When the 180° domain wall on (100) in tetragonal Pb0.667Sr0.333TiO3 (one random arrangement of 180 sites) is calculated with r2SCAN on r2SCAN+rVV10 geometries (remark: not checked against measurements; its three steps pass no Sr), the mean E_b for domain wall motion by one step, wall kept flat is 31 mJ/m².